crystal & symmetry & case & theory & remark & result \\
\hline
amorphous In-Ga-Zn oxide (In:Ga:Zn = 2:3:1) & - & O atom (bonded to 2 Ga and 1 Zn; to 3 Ga without the defect; 2.80 Å from the defect) at an O vacancy (charge 0; the missing O was bonded to 1 In, 1 Ga and 1 Zn; nearest metals In at 1.8 Å, Ga at 2.0 Å, Zn at 2.2 Å, In at 3.3 Å and In at 3.5 Å) & LAK on r2SCAN geometries & such values missed their lab check; a learned potential made the glass; includes a lasting rearrangement of the glass & quadrupole coupling C_Q of ¹⁷O 6.19 MHz \\
MgZn₇Se₈ & F-43m, no. 216 & Si interstitial, ordered alloy & HSE06 hybrid DFT & a lower state may be missing; the guest may have taken a host atom's site; the host's gap may be too narrow; this method missed its lab check & transition level above valence band (+4/+2) 0.76 eV; transition level below conduction band (+4/+2) 1.73 eV \\
GaSb (F-43m) with Ge on 3.12% of the Ga sites (5.5×10²⁰ cm⁻³) & - & periodic array of neutral dopants, at the undoped r2SCAN+rVV10 lattice, no spin-orbit coupling & LAK on r2SCAN geometries & not checked against measurements & number of free electrons per dopant 1 \\
rutile SnO₂ & - & Al substitutional on Sn, μ_tot(q = 0) = 1 μB, μ_tot(q = -1) = 0 μB & HSE06 hybrid DFT & such energies were too low in their lab check & vertical emission energy if radiative (electron capture at charge 0) 0.83 eV; vertical photoionization energy (hole release from charge 0) 2.03 eV \\
F2 adsorbed on fluorinated anatase TiO2(101), with 5.2 terminal F and 5.2 bridging F per nm² & - & coverage 0.86 per nm², reacted: split into 2 × F (on Ti), 1 F-F bond opened & HSE06-D3//r2SCAN+rVV10 & not checked against measurements; other products may be lower & reactive adsorption energy from the gas (negative if exothermic) 0.48 eV \\
loss of one Cl atom from adsorbed RhCl(CO)₂ to the Rh(111) surface, leaving Rh(CO)₂* and Cl*, at an aluminum precoverage of 11.9 atoms per nm² & - & simulation cell of 1.01 nm² in the surface plane & optB88-vdW//rev-vdW-DF2 & the same calculation in rev-vdW-DF2 missed its lab check on clean surfaces' barriers; the search may have missed a lower arrangement of the layer & energy of the transition state relative to the gas-phase reactant -4.17 eV; energy of the transition state less that on the clean surface, both relative to the gas -0.87 eV \\
Ir(111), with a quarter layer of O in fcc hollows (2×2) & - & Co atom (bonded to 3 C and N, and to 2 Ir of the surface) of intact adsorbed Co(CO)3(NO), coverage 0.98 per nm² & PBEsol ΔSCF on r2SCAN+rVV10 geometries & its lab check passed, but had no case like this; partly dissociated, with a bond stretched by over 18%; its calibration, in a metal, may not carry over; at best metastable, as a reacted form is lower; less sure for a transition metal in a compound & core-level Co 2p3/2 binding energy (from the Fermi level, calibrated to one measured line) 779.48 eV \\
surface reaction SiH₂I₂* → SiHI₂* + H* over CoSi(100) (Co/Si termination) at an iPr-dad coverage of 0.6 per nm² & - & 1.56 nm² cell, iPr-dad: 1,4-diisopropyl-1,4-diazabutadiene & harmonic transition-state theory on optB88-vdW//rev-vdW-DF2 & the same calculation in rev-vdW-DF2 missed its lab check on clean surfaces' barriers; an adsorbed state may be short-lived; it may split as it lands & log10 of the forward rate constant in s⁻¹ (200 °C) 10.8; log10 of the forward rate constant in s⁻¹ (300 °C) 11.2; log10 of the forward rate constant in s⁻¹ (400 °C) 11.5 \\